Simulation summary

Calculations on ReRu₉ [#187] (-0.5% biaxial strain in the (0001) plane) with DFT (LDA) yield a volume of 13.0 Å3/atom.